{"compound": "GaP", "space_group": "R-3m", "method": "PBEsol", "second-order elastic constant C33 [GPa]": 182.2, "second-order elastic constant C44 [GPa]": 43.74, "VRH Poisson's ratio": 0.229, "Vickers hardness (empirical model) [GPa]": 7.564, "longitudinal sound speed in the polycrystalline material [km/s]": 5.913, "isotropic aggregate V_S [km/s]": 3.507, "expt.": "GaP (F-43m): Poisson's ratio 0.31 (single crystal), longitudinal speed of sound 6.32 km/s (298 K), transverse speed of sound 3.75 km/s; GaP (sphalerite, F-43m): Knoop hardness 945 kgf/mm² (25 g load)"}